Calculated properties

gaseous PhNMe2, name: N,N-dimethylaniline by binary-encounter-Bethe (BEB) theory on G0W0 levels//ωB97X-D3(BJ) (remark: not checked against measurements) => total electron-impact ionization cross section at 50 eV 21.8 Å², total electron-impact ionization cross section at 70 eV 22.9 Å², total electron-impact ionization cross section at 100 eV 22.2 Å², total electron-impact ionization cross section at 200 eV 17.4 Å², total electron-impact ionization cross section at 500 eV 10.2 Å², total electron-impact ionization cross section at 1000 eV 6.14 Å²